DFT results

| crystal | symmetry | system | theory | remark | result |
|---|---|---|---|---|---|
| CaMgAu2 | R-3m | (11-20) surface, 11.6 Å film | BLYP | - | density of states within about 0.2 eV of the Fermi level 0.378 states/eV per atom |
| Zr3TaS8 | R-3m | neutral S interstitial, 24-atom cell, from the pure elements | PET-OMAD-S (machine-learned potential) | doubtful: it includes the strain energy of another functional's geometry | defect formation energy 0.75 eV |
| (11-20) trigonal ordered Cd0.75Zn0.25S0.75Te0.25 surface | P3m1 | d_slab = 4.1 Å | GGA-PBEsol | - | surface energy 0.22 J/m2 |
| (10-10) hexagonal ScTiIr surface | P-62m | d_slab = 15.0 Å | DFT-LDA | doubtful: it includes the strain energy of another functional's geometry | surface energy 2.48 J/m2 |
| trigonal Pd6BC | P312 | - | PET-OMAD-S (machine-learned potential) | - | bulk modulus 201 GPa |
| rhombohedral KScSeTe | R3m | neutral V_{Te}, 28-atom cell, μ_i = μ_i(pure element) | rSCAN | doubtful: it includes the strain energy of another functional's geometry | defect formation energy 3.70 eV |
| triclinic Si7Ge2Sn5 | P1 | - | GGA-PBEsol | - | calculated gap between filled and empty levels 0.000 eV |
| tetragonal TaNb2Mo3 | P4/mmm | niobium-site vanadium, 1/8 substitution | r²SCAN+SOC | - | density of states within about 0.4 eV of the Fermi level 0.726 states/eV per atom |